Formula & Symmetry & Method & Remark & Result \\
\hline
Au-In-Bi compound Au4InBi & Cmcm & r2SCAN & - & mean Bader basin volume (Au) 21.2 Å³; mean Bader basin volume (In) 19.0 Å³; mean Bader basin volume (Bi) 22.9 Å³ \\
NpTe3 (neptunium telluride) & Cmcm & r²SCAN+rVV10 & - & band centre from the Fermi level (filled shells, Te 5p) -2.87 eV \\
Ba2LaUO6 (barium lanthanum uranium oxide) & I4/m & r²SCAN+U shifted to the HSE06 gap & - & refractive index at long wavelengths 1.99; electronic permittivity 3.94; refractive index at 589 nm 2.02; birefringence at long wavelengths 0.036; birefringence at 589 nm 0.038; Abbe number 37 \\
K3LaF7 (potassium lanthanum fluoride) & Cm & r2SCAN & - & plasma frequency 1.05 eV; rms Fermi velocity 2.38 ×10⁵ m/s; resistivity times mean free path 114 ×10⁻¹⁶ Ω m²; lowest plasma frequency 0.09 eV; highest plasma frequency 1.82 eV; resistivity times mean free path along best axis 38.3 ×10⁻¹⁶ Ω m² \\
C11H16Cl3N3OV & P2_1 & r²SCAN+rVV10 & - & mean electron effective mass 44.00 electron masses \\
NaGd(NH2)4 & C2/c & r2SCAN & - & hole mass (normal to the bc plane) 4.3 m_e; hole mass (along c) 9.8 m_e; hole mass (along b) 10 m_e \\
gold monoselenide (AuSe) & C2/c & r2SCAN & - & plasma frequency 4.80 eV; rms Fermi velocity 8.95 ×10⁵ m/s; resistivity times mean free path 20.0 ×10⁻¹⁶ Ω m²; lowest plasma frequency 2.01 eV; highest plasma frequency 7.74 eV; resistivity times mean free path along best axis 7.98 ×10⁻¹⁶ Ω m² \\
TiV2Ru5B2 (titanium vanadium ruthenium boride) & P4/mbm & r2SCAN & - & resistivity times mean free path along worst axis 89.5 ×10⁻¹⁶ Ω m² \\
LiTlMnCl4 & P21/m & r²SCAN+U+rVV10 shifted to the HSE06 gap & - & onset of direct absorption at 1 per μm 5.13 eV; computed onset above band gap 0.13 eV; onset of direct absorption at 10 per μm 5.51 eV; direct absorption at 589 nm 0.00 per μm; efficiency of an ideal solar cell 0.5 μm thick by direct absorption 0.0 % \\
AlIr2Co2Mn2Si & P-4m2 & r2SCAN & - & plasma frequency 3.25 eV; rms Fermi velocity 3.90 ×10⁵ m/s; resistivity times mean free path 19.9 ×10⁻¹⁶ Ω m²; lowest plasma frequency 3.24 eV; highest plasma frequency 3.27 eV; resistivity times mean free path along best axis 19.7 ×10⁻¹⁶ Ω m² \\
TiTa3Fe4 & P4/mmm & r2SCAN & - & volume 14 Å³ per atom \\
Li6PbI8 (lithium lead iodide) & Fm-3m & HSE06 & - & computed least direct gap 4.04 eV; computed band gap with spin-orbit coupling 3.09 eV; computed least direct gap with spin-orbit coupling 3.52 eV \\
Gd-Pd compound GdPd & Cmcm & r2SCAN & - & wavelength (dip in reflectance) 410 nm; reflectance (dip in reflectance) 39 % \\
Sc-Hf compound Sc2Hf & C2/m & r2SCAN & - & electrons per atom (filled shells, Sc 3d) 1.8; band centre from the Fermi level (filled shells, Sc 3d) -0.99 eV; electrons per atom (filled shells, Hf 5d) 3.2; band centre from the Fermi level (filled shells, Hf 5d) -1.10 eV \\
SmYO4 & Cm & r²SCAN shifted to the HSE06 gap & 4f levels left out & onset of direct absorption at 1 per μm 5.84 eV; computed onset above band gap 0.30 eV; onset of direct absorption at 10 per μm 5.92 eV; direct absorption at 589 nm 0.00 per μm; efficiency of an ideal solar cell 0.5 μm thick by direct absorption 0.0 % \\
BaTi3(BO3)4 & C2 & r²SCAN+U & - & largest spin moment within a sphere 0.67 μB \\